## Au3GeS4 (No. 121)
DFT-PBEsol results
DOS near E_F (about ±0.2 eV): 0.554 states/eV per atom

## Gd2Co2Si5Ge (No. 38)
PET-OMat-S (machine-learned potential) results
minimum optical phonon frequency ω_min at the Γ point (imaginary modes negative): 94.75 cm⁻¹

## MgIn3O (No. 221)
DFT-r2SCAN results
atomic volume: 22.1 Å³/atom

## CsAsS2 (No. 166)
vdW-DF-C09 results
remark: without LO-TO splitting
highest-frequency Γ mode without LO–TO splitting: 273 cm⁻¹

## Al4N3P (Cm)
DFT-PBEsol results
θ_D from the mean sound velocity: 744.9 K

## InGa3Al2Sb6 (No. 8)
MACE-MPA-0 (machine-learned potential) results
atomic volume: 30.8 Å³/atom

## BaSrCdBr6 (Imm2)
DFT-HSE06 results
calculated band gap: 3.14 eV

## LaBiAl2O6 (R3)
SevenNet-l3i5 (machine-learned potential) results
atomic volume: 11.2 Å³/atom